First-principles data

KGaGe in P-6m2
functional: r2SCAN
theoretical smallest valence-to-conduction band separation at the same k-point: 0.62 eV

double perovskite MoCaBa2O6
functional: HSE06
theoretical smallest valence-to-conduction band separation at the same k-point: 3.51 eV
theoretical Eg^SOC: 3.46 eV

NiIrAsO6 in P-31c
functional: HSE06
theoretical smallest valence-to-conduction band separation at the same k-point: 0.57 eV

Ga2HgSe2 in R-3m
functional: HSE06
theoretical smallest valence-to-conduction band separation at the same k-point: 1.85 eV
theoretical Eg^SOC: 1.70 eV
theoretical lowest direct energy gap with spin–orbit effects: 1.81 eV